First-principles data

Q: What does harmonic transition-state theory on optB88-vdW//rev-vdW-DF2 give for the dissociation of adsorbed MoOCl₄ into adsorbed MoOCl₃ and Cl on O-covered, Si-terminated tetragonal MoSi₂(112) (12.1 O nm⁻²) (lateral cell area: 1.24 nm²) (remark: the same calculation in rev-vdW-DF2 missed its lab check on clean surfaces' barriers; the surface itself rearranges; an adsorbed state may be short-lived; it may split as it lands; the layer has a lower arrangement that the search missed; may include a further rebuilding of the surface)?
A: The log10 k_fwd (s⁻¹) at 200 °C is 9.5, the log10 k_fwd (s⁻¹) at 300 °C is 10.4 and the log10 k_fwd (s⁻¹) at 400 °C is 11.1.

Q: What does r2SCAN-D4//PBE0-D3(BJ) give for the gas-phase reaction YCl3(OMe2) → YCl3 + Me2O (remark: not checked against measurements)?
A: The bond dissociation enthalpy, ΔH_298 is 132.6 kJ/mol.

Q: What does LC-ωPBE-D3(BJ)/SMD//B3LYP-D4 with no outer waters give for the aqueous conversion of [Sr(NO3)(H2O)8]⁺ (capped square antiprismatic, singlet, ligand bound by 1 O) to [Sr(NO3)(H2O)7]⁺ (tricapped trigonal prismatic, singlet, ligand bound by 2 O) (balanced by liquid water; ligand, in any protonation state: nitrate) (remark: not checked against measurements)?
A: The standard free energy change ΔG° at 25 °C is -20.1 kJ/mol.

Q: What does LAK on r2SCAN geometries give for an O atom (bonded to 2 Ga and 1 Zn; 3.09 Å from the defect) at an O vacancy (charge +2; the missing O was bonded to 1 Ga and 2 Zn; nearest metals Zn at 2.5 Å, Zn at 2.5 Å, Ga at 2.9 Å, Ga at 3.1 Å and Ga at 3.4 Å) in amorphous gallium-zinc oxide (1:2 Ga:Zn) (remark: such values missed their lab check; a learned potential made the glass; includes a lasting rearrangement of the glass; the sign means little, as η is near 1)?
A: The nuclear quadrupole coupling constant C_Q of ¹⁷O is -4.07 MHz.

Q: What does LDA on PBEsol geometries give for random vacancies on the Nb sublattice of NbSi₂ (P6₂22, no. 180) (3.2 defects per 100 lattice sites, i.e. 10% of the Nb sublattice)?
A: The N(EF) is 0.30 states/(eV atom).

Q: What does r2SCAN-D4//ωB97X-D3(BJ) give for the gas-phase dissociative ionization e⁻ + Co(allyl)(CO) → Co(CO)⁺ + allyl + 2 e⁻ (remark: not checked against measurements)?
A: The thermodynamic energy threshold E_thr at 0 K is 9.97 eV.

Q: What does r2SCAN+rVV10 give for an O atom (in C4H12NOSi; bonded to H and Si; accepting an H bond from O, donating an H bond to O) of the adsorbed product of the step O-SiH2(NEt2)* + N2O → O-SiH(NEt2)(OH)* + N2 (earlier: SiH2(NEt2)2 binds at O-H and loses NEt2 as HNEt2) on silanol-terminated SiO₂ (α-cristobalite, (101) face) with 4.9 single ≡Si–OH sites per nm² (adsorbed at an areal density of 0.61/nm²) (remark: the product may have lower forms)?
A: The O-H bond distance is 0.97 Å, the O-Si bond distance is 1.64 Å, the length of the hydrogen bond accepted from oxygen, measured between H and the acceptor is 1.79 Å, the H-bond distance between its own H and the accepting O atom is 1.90 Å and the height above the topmost non-hydrogen atom of the adsorbate-free surface is 1.1 Å.

Task: estimate the detailed balance with unit sticking on r2SCAN+rVV10//rev-vdW-DF2 result for Mo/N-terminated β-Mo₂N(001) with adsorbed MoOBr₃ (remark: the same calculation in rev-vdW-DF2 missed its lab check on binding energies).
Answer: log10 k_des (s⁻¹) at 200 °C -44.5, log10 k_des (s⁻¹) at 300 °C -33.4 and log10 k_des (s⁻¹) at 400 °C -25.6

Q: What does harmonic transition-state theory on r2SCAN+rVV10//rev-vdW-DF2 give for the dissociation of adsorbed CH₂N into adsorbed CH₂ and N on the Ni/Si-terminated NiSi(111) surface (remark: the same calculation in rev-vdW-DF2 missed its lab check on barriers)?
A: The log10 k_fwd (s⁻¹) at 200 °C is -2.9, the log10 k_fwd (s⁻¹) at 300 °C is 0.0, the log10 k_fwd (s⁻¹) at 400 °C is 2.1 and the base-10 logarithm of the per-site reverse rate constant in s⁻¹ at 300 °C and unit coverages is -2.1.

Q: What does r2SCAN-D4//rev-vdW-DF2 give for solid In(C4H10NO)(Me)2 (C4H10NO has SMILES CNCCC[O-]) (molecular crystal, space group P21, 2 formula units per primitive cell, hypothetical packing copied from the Ga analogue) (remark: the same calculation in rev-vdW-DF2 missed its lab check on differences between like compounds; the real compound may be bridged, and far less volatile)?
A: The sublimation energy excluding zero-point and thermal contributions is 118.4 kJ/mol, the latent heat of sublimation at 298 K is 112.1 kJ/mol and the D4 dispersion contribution to the static sublimation energy is 43.9 kJ/mol.

Q: What does HISS give for oxygen-vacancy–sulfur complex near the interface of an amorphous HfO₂ film on amorphous In₃GaZn₂O₈ (0.5 Å deep in a-In₃GaZn₂O₈, measured from interface 1) (remark: one site in one model; a lower structure may be missing; includes a wider rearrangement of the stack; not checked against measurements)?
A: The passivation reaction energy (negative if exothermic) exchanging atoms with orthorhombic S8 (Fermi level at mid-gap of amorphous In3GaZn2O8) is -0.70 eV and the passivation reaction energy (negative if exothermic) from H₂S, releasing H₂, Fermi level at mid-gap of amorphous In₃GaZn₂O₈ is -0.20 eV.

Q: What does r2SCAN+rVV10 give for atomic H adsorbed on hydroxylated wurtzite ZnO(10-10), with 3.0 terminal OH, 3.0 bridging OH and 3.0 H2O per nm² (areal density of adsorbates: 0.75 nm⁻²) (remark: not checked against measurements; a self-trapped state could be lower; the gap nearly closes, so it's sensitive to the cell and method)?
A: The adsorption energy E_ads (negative = exothermic) is -2.12 eV and the adsorption energy referenced to half a gas-phase H₂ molecule is 0.21 eV.